Calculated properties

compound  symmetry  theory  result
Zr2Fe7  C2/m  r2SCAN  magnetization M 1.7 μ_B/atom
Ca2AsBr  R-3m  r2SCAN+rVV10  K0 37 GPa
ScTi4N4  I4/m  phonons alone in r2SCAN, at 300 K  electron λ_mfp (300 K, r2SCAN, any SOC correction applied) 7.9 nm; phonon-limited electrical resistivity at room temperature (r2SCAN, including any spin-orbit correction) 24.14 μΩ cm
Sr2Bi2O5  P21/m  r2SCAN  K0 50 GPa